DFT results

formula  symmetry  system  theory  remark  result
NiTe  P63/mmc  on the lattice of PdTe  PBEsol  -  average nearest-neighbor distance ⟨d<sub>NN</sub>⟩ 2.781 Å; Ni-site bond length averaged over the 8 nearest neighbours 2.787 Å
orthorhombic Ti-Nb-Mo compound TiNbMo<sub>2</sub>  #44  -2.25% biaxial strain in the (001) plane, other dimensions held  PBE  -  average nearest-neighbor distance ⟨d<sub>NN</sub>⟩ 2.685 Å; minimum first-shell coordination distance d<sub>min</sub> of Ti 2.688 Å; distance from titanium to the furthest atom in its first coordination sphere 3.158 Å
rhombohedral gallium sulfide (GaS)  #160  +3.6% uniaxial strain along [0001], other dimensions held  PBE+D3(BJ)  -  average nearest-neighbor distance ⟨d<sub>NN</sub>⟩ 2.344 Å; minimum first-shell coordination distance d<sub>min</sub> of S 2.344 Å; distance from sulfur to the furthest atom in its first coordination sphere 2.344 Å
rutile FeF<sub>2</sub>  #136  +2% biaxial strain in the (001) plane, other dimensions held  r2SCAN  doubtful  average nearest-neighbor distance ⟨d<sub>NN</sub>⟩ 2.002 Å; minimum first-shell coordination distance d<sub>min</sub> of Fe 2.001 Å
monoclinic Pt<sub>3</sub>Ni<sub>3</sub>Ge<sub>2</sub>Si  #6  -4.5% biaxial strain in the (001) plane, other dimensions held  PBEsol  -  average nearest-neighbor distance ⟨d<sub>NN</sub>⟩ 2.294 Å; minimum first-shell coordination distance d<sub>min</sub> of Ge 2.242 Å; distance from germanium to the furthest atom in its first coordination sphere 2.676 Å
trigonal ScGe<sub>2</sub>SbTe<sub>5</sub>  #156  +1% biaxial strain in the (0001) plane, other dimensions held  rev-vdW-DF2  -  average nearest-neighbor distance ⟨d<sub>NN</sub>⟩ 2.946 Å; minimum first-shell coordination distance d<sub>min</sub> of Sc 2.897 Å; distance from scandium to the furthest atom in its first coordination sphere 3.034 Å
MgLa2TiO6  P21/c  +1.6% uniaxial strain along [100], other dimensions held  PBEsol  -  average nearest-neighbor distance ⟨d<sub>NN</sub>⟩ 2.062 Å; minimum first-shell coordination distance d<sub>min</sub> of La 2.397 Å; distance from lanthanum to the furthest atom in its first coordination sphere 2.797 Å
rhombohedral TaVCN  #160  on the lattice of TaNbCN  PBEsol  -  average nearest-neighbor distance ⟨d<sub>NN</sub>⟩ 2.149 Å; V-site bond length averaged over the 6 nearest neighbours 2.211 Å
rhombohedral Al<sub>2</sub>B<sub>3</sub>N<sub>5</sub>  #160  +3% uniaxial strain along [0001], other dimensions held  PBEsol  -  average nearest-neighbor distance ⟨d<sub>NN</sub>⟩ 1.647 Å; minimum first-shell coordination distance d<sub>min</sub> of B 1.550 Å; distance from boron to the furthest atom in its first coordination sphere 1.699 Å
monoclinic Ga-Al compound GaAl<sub>3</sub>  #12  +3% biaxial strain in the (001) plane, other dimensions held  PBE  -  average nearest-neighbor distance ⟨d<sub>NN</sub>⟩ 2.878 Å; minimum first-shell coordination distance d<sub>min</sub> of Al 2.873 Å; distance from aluminum to the furthest atom in its first coordination sphere 3.024 Å
CuAl2  Fm-3m  on the lattice of PtAl2  PBE  -  average nearest-neighbor distance ⟨d<sub>NN</sub>⟩ 2.574 Å; Cu-site bond length averaged over the 8 nearest neighbours 2.574 Å
orthorhombic zirconium iridium silicide (ZrIrSi)  #62  on the lattice of TaIrSi  PBEsol  -  average nearest-neighbor distance ⟨d<sub>NN</sub>⟩ 2.482 Å; Zr-site bond length averaged over the 15 nearest neighbours 2.945 Å
niobium tungsten molybdenum sulfide (NbWMoS<sub>6</sub>)  -  sheet  PBE  -  average nearest-neighbor distance ⟨d<sub>NN</sub>⟩ 2.424 Å; separation of the outermost nuclei along the surface normal 3.138 Å; unit-cell edge length a 3.250 Å; b-axis lattice constant 16.92 Å; Mo-site bond length averaged over the 6 nearest neighbours 2.422 Å
trigonal Zn<sub>4</sub>S<sub>3</sub>Se  #156  +1.2% shear strain between [0001] and [1-100]  PBE  -  average nearest-neighbor distance ⟨d<sub>NN</sub>⟩ 2.368 Å; minimum first-shell coordination distance d<sub>min</sub> of Zn 2.350 Å; distance from zinc to the furthest atom in its first coordination sphere 2.476 Å
tetragonal Hf<sub>2</sub>SeSF<sub>4</sub>  #123  +1.8% shear strain between [001] and [110]  PBE  -  average nearest-neighbor distance ⟨d<sub>NN</sub>⟩ 2.178 Å; minimum first-shell coordination distance d<sub>min</sub> of S 2.418 Å; distance from sulfur to the furthest atom in its first coordination sphere 2.424 Å
trigonal Li<sub>2</sub>SrSiO<sub>4</sub>  #152  +2.25% shear strain between [11-20] and [1-100]  PBEsol  -  average nearest-neighbor distance ⟨d<sub>NN</sub>⟩ 1.832 Å; minimum first-shell coordination distance d<sub>min</sub> of O 1.647 Å; distance from oxygen to the furthest atom in its first coordination sphere 1.657 Å